Simulation summary

Task: estimate the GGA-PBEsol result for the band of the skeletal bend at C bonded to three C and Pt (mixed with the skeletal bend at CH bonded to two C, Ir and Pt; Ir-C stretch of CH2 bonded to C and Ir; the 2nd highest in wavenumber of 3 such; one mode per cell) at the reacting site after the step Pt(MeCp)Me3 → C9H15Pt* + H* (Pt(MeCp)Me3 dissociates at a C-H bond of the ring's methyl) on bare Ir(111) (1.0 nm² cell) (remark: not checked against measurements; the product may have lower forms).
Answer: surface-normal component of the infrared intensity per cell 6.8 km/mol